Simulation summary

the initially bare monoclinic WO3 (001) surface at a HBr coverage of 0.9 nm⁻² (1.08 nm² cell) was studied in r2SCAN+rVV10, where its broken backbonds per supercell equals 0.